Calculated properties

4H-silicon carbide, carbon divacancy (VC–VC), 4H polytype, charge +1, spin 1/2, on the hexagonal site of C and the quasi-cubic site of C, about Cs symmetry, nucleus: C with 4 Si at 1.87 to 2.03 Å, 3.43 Å from the atom with the most spin, mean of 2 alike; HSE06; isotropic ¹³C hyperfine coupling a 33.7 MHz; axial ¹³C hyperfine coupling b (A∥ = a + 2b) 4.51 MHz; net spin on the atom (in its Voronoi cell) 0.046 electrons; net s spin on the atom (in its PAW sphere) 0.005 electrons; net p spin on the atom (in its PAW sphere) 0.025 electrons